DFT results

orthorhombic Pt$_{3}$Mo$_{5}$ [Cmmm], lattice parameters set to Nb$_{5}$Pt$_{3}$ values / WC / average DOS within approximately ±0.2 eV of the Fermi level: 1.074 states/eV per atom
monoclinic ZnHgSeS [Cc] / WC (remark: doubtful: it includes the strain energy of another functional's geometry) / ΔE$_{f}$: -0.47 eV atom⁻¹
tetragonal SnLa$_{4}$S$_{3}$ [I4/mmm] / DFT (PBEsol) / mean atomic volume: 27.0 Å³ per atom
tetragonal Zn$_{2}$Ti$_{3}$Si [P4/mmm], lattice parameters set to Ti$_{3}$Zn$_{2}$Ga values / LAK / average DOS within approximately ±0.2 eV of the Fermi level: 0.962 states/eV per atom
tetragonal Al$_{3}$Rh$_{2}$ [I4/mmm] / DFT (PBEsol) / ρλ along the c-axis: 31.30 10⁻¹⁶ Ω m²
P2SSe2 [C2/m] / r²SCAN+D3(BJ) / lowest optical-branch frequency at the BZ center (negative for an imaginary mode): -79.88 cm^-1
tetragonal MgK$_{2}$GeO$_{4}$ [I$\bar{4}$] / r2SCAN meta-GGA / crystal density: 3.216 g/cm3 / ⟨d$_{NN}$⟩: 2.027 Å / unit cell dimension a: 5.666 Å / unit-cell parameter c: 7.691 Å / average distance from the Mg site to its 4 nearest neighbors: 1.947 Å
cubic AgNiTi$_{2}$ [Fm$\bar{3}$m] / DFT (PBEsol) / average DOS within approximately ±0.2 eV of the Fermi level: 1.675 states/eV per atom / average v$_{F}$: 2.303 10⁵ m/s / elastic stiffness constant C$_{11}$: 145.0 GPa / elastic stiffness constant C$_{12}$: 153.2 GPa / elastic stiffness constant C$_{44}$: 25.38 GPa
cubic Ru$_{3}$HfB [Pm$\bar{3}$m] / MACE-MPA-0 (machine-learned potential) / speed of sound (longitudinal, polycrystalline): 6.001 km s⁻¹ / transverse sound velocity v$_{t}$ of the polycrystalline aggregate: 3.408 km s⁻¹ / Debye temperature from elastic constants: 468.8 K
rhombohedral Ga$_{2}$HgSe$_{2}$ [R$\bar{3}$m] / PET-OMAD-S (machine-learned potential) (remark: doubtful: it relaxed to a cell whose proportions differ from the given one's by over 8%) / mean atomic volume: 26.0 Å³ per atom
cubic GaCoMn$_{2}$ [F$\bar{4}$3m] / MS2 (remark: doubtful: it includes the strain energy of another functional's geometry) / ΔE$_{f}$: -0.10 eV atom⁻¹
tetragonal Co$_{2}$NbTaGe$_{2}$ [P$\bar{4}$m2] / SevenNet-0 (machine-learned potential) / mean atomic volume: 15.9 Å³ per atom